Computed values

| Crystal | Space group | System | Method | Remark | Result | experiment |
|---|---|---|---|---|---|---|
| SiGe | R3 | at 5 GPa | DFT (PBEsol) | - | average volume per atom 18.2 Å³ per atom | - |
| tetragonal AgCa$_{2}$NRh | P4/mmm | - | DFT (PBEsol) | - | density of states within about 0.4 eV of the Fermi energy 0.386 states/eV per atom | - |
| hexagonal ordered Mg$_{0.5}$Zn$_{1.5}$Cu | P6/mmm | - | r2SCAN meta-GGA | - | density 6.528 g/cc; average nearest-neighbor distance 2.564 Å; a-axis length 5.003 Å; unit-cell edge length c 4.078 Å; mean Cu-site bond distance (CN = 6) 2.499 Å | - |
| rhombohedral Mg$_{2}$PdSr | R3m | - | DFT (PBEsol) | - | θ$_{D}$^el 215.0 K | - |
| β-NOTa | - | - | WC | - | calculated band-gap energy 1.91 eV | band gap 2.5 eV (approximate value) |
| orthorhombic Ba$_{2}$Ga$_{4}$InMgZn$_{2}$ | C222 | - | HSE06 hybrid DFT | - | frequency of the lowest Γ-point optical mode (negative values denote imaginary frequencies) 54.78 1/cm | - |
| hexagonal C$_{2}$N$_{3}$Zr$_{5}$ | P$\bar{6}$m2 | keeping the Nb$_{5}$C$_{2}$N$_{3}$ lattice | r2SCAN meta-GGA | - | density of states within about 0.2 eV of the Fermi energy 0.409 states/eV per atom | - |
| trigonal Cu$_{3}$FeN$_{6}$Si$_{6}$ | P$\bar{3}$1m | - | r2SCAN meta-GGA | - | density of states within about 0.4 eV of the Fermi energy 0.710 states/eV per atom | - |
| rhombohedral Mn | R$\bar{3}$m | +2% biaxial strain in (0001), no Poisson relaxation | MS-B86bl | - | calculated band-gap energy 0.00 eV | unstrained Mn (phase not stated): band gap 0 eV (a metal, no gap) |
| tetragonal AlMgNiPd | I4/mmm | - | PET-OMat-S (machine-learned potential) | - | average volume per atom 14.3 Å³ per atom | - |
| hexagonal GeS$_{2}$ | P6$_{3}$/mmc | - | MACE-MPA-0 (machine-learned potential) | doubtful: it includes the strain energy of another functional's geometry | total-energy difference E − E_I$\bar{4}$2d 468.5 meV atom⁻¹ | - |
| cubic AlIr$_{2}$Ti | Fm$\bar{3}$m | - | SOGGA | - | density of states within about 0.2 eV of the Fermi energy 1.208 states/eV per atom; average band velocity magnitude at E$_{F}$ 2.138 10⁵ m/s | - |
| orthorhombic CoIrRuW | Pmmm | - | DFT (PBEsol) | - | ΔH$_{f}$ -0.16 eV atom⁻¹ | - |
| CoFBr | P21/m | - | HSE06 hybrid DFT | - | largest single-site spin moment (m$_{max}$) 2.672 μB | - |
| tetragonal Cu$_{2}$LaMg$_{2}$ | I4/mmm | - | PET-OMat-S (machine-learned potential) | - | frequency of the lowest Γ-point optical mode (negative values denote imaginary frequencies) 91.89 1/cm | - |
| orthorhombic MnNbTa | Imma | - | vdW-DF-cx | - | density of states within about 0.2 eV of the Fermi energy 0.968 states/eV per atom; near-E$_{F}$ spin polarization 12.68 %; largest single-site spin moment (m$_{max}$) 0.647 μB | - |
| L12-ordered CoNi$_{3}$ | - | - | EAM (force field) | without LO-TO splitting | ω$_{max}$(Γ) 319 1/cm | - |
| orthorhombic Ni$_{6}$PbSn | Cmmm | - | r2SCAN meta-GGA | - | density 10.88 g/cc; average nearest-neighbor distance 2.601 Å; a-axis length 5.372 Å; lattice constant b 7.150 Å; unit-cell edge length c 5.387 Å; mean nearest-neighbour (NN) distance of tin for a coordination number of 12 2.625 Å | - |
| LaScPt2Ga2 | P-3m1 | - | SCAN+rVV10 | - | density of states within about 0.2 eV of the Fermi energy 0.593 states/eV per atom | - |
| trigonal CuF$_{6}$MgNa | P312 | - | r2SCAN meta-GGA | doubtful | effective mass of electrons 5.98 m₀ | - |
| Mg4RhCu | P4/mmm | - | r2SCAN meta-GGA | - | a-axis length 3.197 Å; unit-cell edge length c 10.04 Å; density 4.266 g/cc; average nearest-neighbor distance 2.689 Å | - |
| orthorhombic Hg$_{3}$MgSe$_{2}$Te$_{2}$ | Cmm2 | - | GAM | - | ΔH$_{f}$ -0.18 eV atom⁻¹ | - |
| orthorhombic AlGa$_{4}$P$_{4}$Sb | Imm2 | - | MACE-MPA-0 (machine-learned potential) | - | average volume per atom 22.4 Å³ per atom | - |
| cubic Ba$_{2}$GeO$_{6}$Zr | Fm$\bar{3}$m | - | DFT (PBEsol) | - | G$_{H}$ 103.2 GPa; Hill-averaged Young's modulus 257.9 GPa; Voigt-Reuss-Hill Poisson ratio ν$_{VRH}$ 0.250; longitudinal wave speed c$_{L}$ in a polycrystal 6.749 km s⁻¹; polycrystalline transverse sound velocity 3.898 km s⁻¹ | - |